Calculated properties

nickel triphosphide on InAlAs2(110) by r2SCAN => interfacial energy γ 1.09 J/m^2
TiAl3 on diamond(111) by r2SCAN => interfacial energy γ 3.19 J/m^2